DFT results

According to DFT (r2SCAN), CdTlGaSe₂Te₂ (C2) (remark: without LO-TO splitting) has a top optical phonon of 239 cm⁻¹.